First-principles data

According to HSE06, the complex formed by Bi on a lattice site and Pt on a lattice site in diamond cubic silicon (Fd-3m, No. 227) (remark: shallow levels aren't counted) has a maximum stable charge of 1 e.

At the r²SCAN with HSE06 band edges level, Ga-site Cr in AlGaO3 (Pna2_1, No. 33) (Wyck. 4a, frac. coords. 0.18 0.15 0) shows an emission bandwidth at 300 K for electron capture by a center of charge +1 of 0.86 eV.

At the r2SCAN level, the (101) surface of scheelite-type hafnium silicate (I4_1/a, No. 88) (HfO termination above O) shows a γ_surf of 1.81 J m⁻².

At the r2SCAN level, the (01-12) surface of Al3NaCs2F12 (R-3m, No. 166) (Cs termination above 2 F, from the bulk band edges) shows an E_vac − E_CBM of -0.11 eV.